Simulation summary

When Ru₃Ag in Immm is calculated with PET-MAD-S 1.6 (machine-learned potential), the average volume per atom is 14.9 A^3/atom.
When HfVWN₃ in P3m1 (4.5 GPa) is calculated with MACE-MPA-0 (machine-learned potential), the average volume per atom is 10.2 A^3/atom.